Calculated properties

Within DFT-r2SCAN, the niobium chromium manganese silicide Nb₃CrMn₂Si₃ (No. 38) is found to have a bulk modulus of 160 GPa.
FeSe2 (Pa-3) was studied in r2SCAN+rVV10, where its heat of formation equals -0.3 eV/atom. Experimentally, FeSe2 (phase not stated) has a formation enthalpy of -108.7 kJ/mol (298.15 K, derived from measured decomposition enthalpy at 857 K, decomposition calorimetry).
Within DFT-r2SCAN, intermetallic Rh₃Pt₅Zn₄ (No. 123) is found to have a modulus of rigidity of 90 GPa and an E-modulus of 237 GPa.
the nickel zirconium ruthenium chloride Ni₂ZrRuCl₁₂ (No. 149) was studied in r2SCAN+U+rVV10, where its ρ_calc equals 3.28 g/cm^3 and its energy relative to competing phases equals 7 meV per atom.
Within DFT-r2SCAN, Zr2AgB3 (R-3m) is found to have a V/N of 13 Å³/atom.
Within r2SCAN+U, the zinc manganese oxide Zn₃Mn₅O₈ (No. 26) is found to have a theoretical smallest direct gap of 1.19 eV.
Within r2SCAN+U, Fe₂SiO₅ (No. 141) is found to have a V/N of 11 Å³/atom.
the potassium iron oxide K₂Fe₂O₃ (No. 14) was studied in r2SCAN+U, where its net spin moment equals 0.0 μB/atom.
Cu5Al3F24 (P2/m) was studied in r2SCAN+U, where its V/N equals 15 Å³/atom.
K₂Cu₄NiCoS₅ (No. 119) was studied in DFT-r2SCAN, where its bulk modulus equals 51 GPa.
NiCu₂GeAs₃ (No. 7) (non-spin-polarized) was studied in r2SCAN+rVV10, where its ρ_calc equals 7.38 g/cm^3, its atomization energy per atom equals 3.77 eV/atom and its density of states at the Fermi level equals 0.379 per eV per atom.
Within r2SCAN+U, the iron vanadium oxide Fe₃VO₇ (No. 160) is found to have a maximum on-site magnetic moment of 3.85 Bohr magnetons, a volume magnetization μ0M of 0.00 T and a min(E_non-FM) − EFM of -153.5 meV per magnetic atom.